orthorhombic Bi2CdBa2 (Cmc21) / PET-OMat-S (machine-learned potential) (remark: without LO-TO splitting) / maximum zone-center phonon frequency (no LO-TO splitting) 107 cm^-1
trigonal RhLiRbF6 (P312) / AM05 (remark: without LO-TO splitting) / maximum zone-center phonon frequency (no LO-TO splitting) 598 cm^-1
NaTaO2 (P63/mmc) / DFT (LDA) (remark: without LO-TO splitting) / maximum zone-center phonon frequency (no LO-TO splitting) 676 cm^-1
tetragonal Li2BrI (P4/mmm) / PET-OMat-S (machine-learned potential) (remark: without LO-TO splitting) / maximum zone-center phonon frequency (no LO-TO splitting) 242 cm^-1
monoclinic Rh2ZnSe4 (C2/m) / SevenNet-l3i5 (machine-learned potential) (remark: without LO-TO splitting) / maximum zone-center phonon frequency (no LO-TO splitting) 210 cm^-1
Ag2CuSbTe4 (I-42m) / MACE-MPA-0 (machine-learned potential) (remark: without LO-TO splitting) / maximum zone-center phonon frequency (no LO-TO splitting) 150 cm^-1
Zr2AuNiCu2In2 (P-4m2) / PET-OMat-S (machine-learned potential) (remark: without LO-TO splitting) / maximum zone-center phonon frequency (no LO-TO splitting) 206 cm^-1
monoclinic BiSn2AgNi3 (Cm) / MACE-MPA-0 (machine-learned potential) (remark: without LO-TO splitting) / maximum zone-center phonon frequency (no LO-TO splitting) 211 cm^-1
orthorhombic NiPtCo2Si4 (Amm2) / PET-OMat-S (machine-learned potential) (remark: without LO-TO splitting) / maximum zone-center phonon frequency (no LO-TO splitting) 442 cm^-1
orthorhombic AgCoRuV (Pmmm) / PET-OMat-S (machine-learned potential) (remark: without LO-TO splitting) / maximum zone-center phonon frequency (no LO-TO splitting) 247 cm^-1
Ta5RuGe2 (P-4m2) / DFT-PBEsol (remark: without LO-TO splitting) / maximum zone-center phonon frequency (no LO-TO splitting) 261 cm^-1
monoclinic Al2IrSr2 (C2/m) / MACE-MPA-0 (machine-learned potential) (remark: without LO-TO splitting) / maximum zone-center phonon frequency (no LO-TO splitting) 307 cm^-1
trigonal PbMg2S3 (P-3m1) / MACE-MPA-0 (machine-learned potential) (remark: without LO-TO splitting) / maximum zone-center phonon frequency (no LO-TO splitting) 347 cm^-1
trigonal MoV4Si3C8 (P3m1) / PET-OMat-S (machine-learned potential) (remark: without LO-TO splitting) / maximum zone-center phonon frequency (no LO-TO splitting) 754 cm^-1
In4BPSb4 (R3m) / DFT-PBEsol (remark: without LO-TO splitting) / maximum zone-center phonon frequency (no LO-TO splitting) 530 cm^-1
orthorhombic Na5KAs2 (Immm) / DFT (LDA) (remark: without LO-TO splitting) / maximum zone-center phonon frequency (no LO-TO splitting) 254 cm^-1
orthorhombic KRb4I5 (Immm) / PET-OMat-S+D3(BJ) (machine-learned potential) (remark: without LO-TO splitting) / maximum zone-center phonon frequency (no LO-TO splitting) 112 cm^-1
Cs2PoI6 (Fm-3m), +4.5% biaxial strain in the (110) plane / DFT (r2SCAN) (remark: without LO-TO splitting) / maximum zone-center phonon frequency (no LO-TO splitting) 137 cm^-1
monoclinic AlGaBP3 (Cm) / DFT-PBEsol (remark: without LO-TO splitting) / maximum zone-center phonon frequency (no LO-TO splitting) 689 cm^-1
ZnSnBr6 (R-3) / PET-MAD-S 1.6 (machine-learned potential) (remark: without LO-TO splitting) / maximum zone-center phonon frequency (no LO-TO splitting) 193 cm^-1
tetragonal AgNiSc2 (P4/mmm) / SevenNet-0 (machine-learned potential) (remark: without LO-TO splitting) / maximum zone-center phonon frequency (no LO-TO splitting) 232 cm^-1
gamma-ZrH (P42/mmc), (001) plane strained biaxially by +1.6%, remaining dimensions unchanged / DFT (r2SCAN) (remark: without LO-TO splitting) / maximum zone-center phonon frequency (no LO-TO splitting) 1276 cm^-1
Co3Pd2 (P4/mmm) / MACE-MPA-0 (machine-learned potential) (remark: without LO-TO splitting) / maximum zone-center phonon frequency (no LO-TO splitting) 213 cm^-1
orthorhombic SnGe4Se5 (Immm) / PET-MAD-S 1.6 (machine-learned potential) (remark: without LO-TO splitting) / maximum zone-center phonon frequency (no LO-TO splitting) 175 cm^-1
monoclinic C14H10N2 (P21/c), P = 2 GPa / rVV10 (remark: doubtful: the cell may not be fully relaxed; without LO-TO splitting) / maximum zone-center phonon frequency (no LO-TO splitting) 3452 cm^-1
rhombohedral InBiF6 (R-3) / DFT-PBEsol (remark: doubtful: it relaxed to a cell whose proportions differ from the given one's by over 8%; without LO-TO splitting) / maximum zone-center phonon frequency (no LO-TO splitting) 550 cm^-1
SrMnSi (P4/nmm) / SevenNet-0 (machine-learned potential) (remark: without LO-TO splitting) / maximum zone-center phonon frequency (no LO-TO splitting) 342 cm^-1
cubic BiBa2AsO6 (Fm-3m) / DFT-PBEsol (remark: without LO-TO splitting) / maximum zone-center phonon frequency (no LO-TO splitting) 679 cm^-1
rhombohedral Hg5Cd2S4Se3 (R3m) / Stillinger-Weber (force field) (remark: without LO-TO splitting) / maximum zone-center phonon frequency (no LO-TO splitting) 357 cm^-1
rhombohedral Ni3IrTa3Si5 (R3m) / MACE-MPA-0 (machine-learned potential) (remark: without LO-TO splitting) / maximum zone-center phonon frequency (no LO-TO splitting) 306 cm^-1
tetragonal SnHf4BN4 (I4/m) / MACE-MPA-0 (machine-learned potential) (remark: without LO-TO splitting) / maximum zone-center phonon frequency (no LO-TO splitting) 561 cm^-1
tetragonal KLiSO4 (I-4) / MACE-MPA-0 (machine-learned potential) (remark: without LO-TO splitting) / maximum zone-center phonon frequency (no LO-TO splitting) 1056 cm^-1